DFT results

TiSnPb₂O₆ [P4mm], biaxially strained by +1% in the (001) plane
functional: PBEsol
(001) out-of-plane strain: -1.183 %

anatase TiO2 [I41/amd], +1.5% biaxial strain in the (001) plane
functional: PBEsol
(001) out-of-plane strain: -2.127 %

SiGe [I-4m2], -0.8% biaxial strain in the (001) plane
functional: PBEsol
(001) out-of-plane strain: 0.623 %

Ag₂MgGeTe₄ [I-4], biaxially strained by -0.8% in the (001) plane
functional: PBEsol
(001) out-of-plane strain: 1.111 %